First-principles data

Ba2PSbS6 (space group Fm-3m) by rSCAN → electronic DOS in a window of about ±0.2 eV centered on the Fermi energy 0.391 states/eV per atom
CrN (space group I4/mmm), +3.6% shear strain between [100] and [001] by PBEsol → net magnetization 0.00 μB/atom